First-principles data

According to DFT (PBEsol), Ca6 Mg2 O1 (No. 225) (remark: without LO-TO splitting) has an ω_max(Γ) of 251 cm^-1.

According to PET-OMat-S (machine-learned potential), Hf1 In2 (No. 65) (remark: without LO-TO splitting) has an ω_max(Γ) of 158 cm^-1.

At the DFT (PBEsol) level, Bi2 Ca1 F8 (No. 139) (remark: without LO-TO splitting) shows an ω_max(Γ) of 430 cm^-1.

At the SevenNet-0 (machine-learned potential) level, Co3 Sc2 Zr1 (No. 123) (remark: without LO-TO splitting) shows an ω_max(Γ) of 231 cm^-1.